Calculated properties

crystal; system; theory; remark; A_iso(⁵⁵Mn) [MHz]; uniaxial hyperfine parameter b of manganese-55 (defined by A∥ = a + 2b) [MHz]
wurtzite GaN; Mn_Ga-Ca_Ga pair, charge -1, spin 2, about Cs symmetry, nucleus: Mn with 4 N at 1.87 to 2.04 Å, part of the defect and with the most spin; HSE; "transition-metal guests' couplings missed their lab check; the orbital term is left out, and may be large"; -97.4; 19.4